Simulation summary

According to HSE03, a neutral Si vacancy (site 1 of 3) in CGe<sub>2</sub>Si<sub>3</sub> (space group Cm) (36-site supercell) has a density of states within about 0.4 eV of the Fermi level of 0.162 states/eV per atom.

According to r2SCAN+SOC, a neutral Ga vacancy (4-fold site) in BiGa<sub>3</sub>Pt<sub>4</sub>Sr<sub>2</sub> (space group C222) (30-site supercell) has a density of states within about 0.4 eV of the Fermi level of 0.450 states/eV per atom.

According to HSE06 hybrid DFT, Hf<sub>2</sub>N<sub>4</sub>TiZr (space group P4/mmm) has a density of states within about 0.4 eV of the Fermi level of 0.309 states/eV per atom.

At the WC level, In<sub>2</sub>Lu<sub>3</sub>OSc<sub>3</sub> (space group Fmm2) shows a density of states within about 0.4 eV of the Fermi level of 0.948 states/eV per atom.

At the optB88-vdW level, Bi at the Mo position in MoReS<sub>8</sub>Sn<sub>2</sub> (space group P-6m2) (1 in every 4 substituted) (remark: doubtful: the cells may differ in a second way, such as a distortion that only some of them made, so their differences needn't come from the stated change) shows a density of states within about 0.4 eV of the Fermi level of 0.251 states/eV per atom.

At the DFT-LDA level, N<sub>2</sub>PSbTi<sub>4</sub> (space group P-6m2) shows a density of states within about 0.4 eV of the Fermi level of 0.558 states/eV per atom.

At the HISS level, Li at the Ag position (site 6 of 6) in Ag<sub>2</sub>Cu (space group P3m1) (1 in every 24 substituted) shows a density of states within about 0.4 eV of the Fermi level of 0.219 states/eV per atom.

At the r2SCAN meta-GGA level, a neutral Sb-on-Rh antisite (4-fold site) in La<sub>2</sub>MnRh<sub>3</sub>Sb<sub>4</sub> (space group P-4m2) (30-site supercell) shows a density of states within about 0.4 eV of the Fermi level of 0.420 states/eV per atom, a spin polarisation near the Fermi level of -13.06 %, a net spin moment of the cell of 11.72 μB and a largest spin moment on one atom of 4.120 μB.

At the TASK level, C<sub>3</sub>Si<sub>5</sub> (space group P3m1) shows a density of states within about 0.4 eV of the Fermi level of 0.168 states/eV per atom.

At the DFT (PBEsol) level, CaNi<sub>4</sub>Sn<sub>6</sub> (space group I-42m) shows a density of states within about 0.4 eV of the Fermi level of 0.537 states/eV per atom, a shear modulus (Hill average) of 27.54 GPa, a Young's modulus (Hill average) of 75.21 GPa, an elastic constant C11 of 144.0 GPa, an elastic constant C12 of 63.05 GPa and an elastic constant C13 of 67.05 GPa.

At the r2SCAN meta-GGA level, Al at the Si position in BaIr<sub>4</sub>Si<sub>4</sub> (space group I4/m) (1 in every 12 substituted) shows a density of states within about 0.4 eV of the Fermi level of 0.263 states/eV per atom.

According to MN15-L, Bi at the S position in 1T-NbS<sub>2</sub> (1 in every 18 substituted) has a density of states within about 0.4 eV of the Fermi level of 0.453 states/eV per atom.

At the r2SCAN meta-GGA level, Fe<sub>3</sub>NiPd<sub>4</sub> (space group I4/mmm) shows a density of states within about 0.4 eV of the Fermi level of 0.644 states/eV per atom, a spin polarisation near the Fermi level of -60.84 % and a largest spin moment on one atom of 3.376 μB.

At the r2SCAN meta-GGA level, a neutral Al-on-Rh antisite in Hf3Rh2PdAl3 (space group P31m) (27-atom cell) shows a density of states within about 0.4 eV of the Fermi level of 0.387 states/eV per atom.

At the r2SCAN meta-GGA level, a neutral Mo-on-Se antisite (site 2 of 5) in a sheet of Mo<sub>4</sub>NbSSe<sub>9</sub> (30-site supercell) shows a density of states within about 0.4 eV of the Fermi level of 0.101 states/eV per atom.

According to HSE06 hybrid DFT, Ti5Si3N (space group P63/mcm) has a density of states within about 0.4 eV of the Fermi level of 0.368 states/eV per atom.

According to HSE06 hybrid DFT, a neutral Nb vacancy in C<sub>6</sub>Nb<sub>2</sub>Ta<sub>3</sub>V (space group C2/m) (36-site supercell) has a density of states within about 0.4 eV of the Fermi level of 0.258 states/eV per atom.

According to DFT (PBEsol), MnPt (space group P4/mmm) (remark: not the ground state) has a density of states within about 0.4 eV of the Fermi level of 0.680 states/eV per atom, a spin polarisation near the Fermi level of 2.42 % and a largest spin moment on one atom of 3.804 μB. In the lab, it shows an ordered moment of 4.3 μB (for Mn, atomically ordered).

At the r2SCAN meta-GGA level, Au<sub>23</sub>CuSi<sub>4</sub> (space group I4/mmm) shows a density of states within about 0.4 eV of the Fermi level of 0.300 states/eV per atom.

According to SOGGA, a neutral Pt-on-Zr antisite in MnPt<sub>2</sub>Zr (space group P4/mmm) (32-site supercell) has a density of states within about 0.4 eV of the Fermi level of 0.578 states/eV per atom, a spin polarisation near the Fermi level of -65.48 %, a net spin moment of the cell of 26.5 μB and a largest spin moment on one atom of 3.378 μB.

According to r2SCAN meta-GGA, a neutral Mg-on-In antisite (site 2 of 2) in MgIn2VO6 (space group R3) (40-atom cell) (remark: doubtful: the cells may differ in a second way, such as a distortion that only some of them made, so their differences needn't come from the stated change) has a density of states within about 0.4 eV of the Fermi level of 0.146 states/eV per atom.

According to HSE06 hybrid DFT, C<sub>4</sub>Hf<sub>4</sub>NZr (space group R3m) has a density of states within about 0.4 eV of the Fermi level of 0.117 states/eV per atom.

According to r2SCAN meta-GGA, a neutral N vacancy (next to 6 Hf) in Hf<sub>2</sub>N<sub>3</sub>V (space group P-3m1) (24-site supercell) has a density of states within about 0.4 eV of the Fermi level of 0.479 states/eV per atom, a spin polarisation near the Fermi level of 48.93 %, a net spin moment of the cell of 7.738 μB and a largest spin moment on one atom of 1.812 μB.

At the r2SCAN+D3(BJ) level, the neutral Ti self-interstitial in AsC<sub>2</sub>PTi<sub>4</sub> (space group P-6m2) (32-site supercell) shows a density of states within about 0.4 eV of the Fermi level of 0.400 states/eV per atom.

According to HSE06 hybrid DFT, W at the Ti position in CrGe<sub>2</sub>Ti<sub>2</sub> (space group P4/mbm) (1 in every 12 substituted) has a density of states within about 0.4 eV of the Fermi level of 0.335 states/eV per atom.

According to r2SCAN meta-GGA, a neutral La vacancy in LaRuSn (space group C2/m) (36-site supercell) has a density of states within about 0.4 eV of the Fermi level of 0.588 states/eV per atom.

According to DFT (PBEsol), a neutral Ru-on-La antisite (17-fold site) in La<sub>3</sub>Ru<sub>2</sub>Zn<sub>9</sub> (space group C2/m) (28-site supercell) has a density of states within about 0.4 eV of the Fermi level of 0.606 states/eV per atom.

According to AM05, a neutral Ni-on-Zr antisite in Ni<sub>4</sub>Si<sub>2</sub>Zr<sub>3</sub> (space group P31m) (27-site supercell) has a density of states within about 0.4 eV of the Fermi level of 0.780 states/eV per atom.

At the r2SCAN+SOC level, neutral interstitial H in LaP<sub>2</sub>Rh<sub>2</sub> (space group P3<sub>2</sub>21) (30-site supercell) shows a density of states within about 0.4 eV of the Fermi level of 0.477 states/eV per atom.

According to r2SCAN+rVV10, PdPtSi (space group Pnma) has a density of states within about 0.4 eV of the Fermi level of 0.178 states/eV per atom.

According to HSE06 hybrid DFT, a neutral Ge vacancy (site 3 of 3) in Rh5Ge7 (space group I4mm) (36-atom cell) (remark: doubtful: the average over energy may be far from the value at the Fermi level itself, and can even change the other way) has a density of states within about 0.4 eV of the Fermi level of 0.331 states/eV per atom.

At the r2SCAN meta-GGA level, a neutral Mn-on-Zn antisite in Fe<sub>2</sub>MnNZn (space group P4/mmm) (30-site supercell) shows a density of states within about 0.4 eV of the Fermi level of 0.520 states/eV per atom, a spin polarisation near the Fermi level of -60.96 %, a net spin moment of the cell of 53.42 μB and a largest spin moment on one atom of 3.789 μB.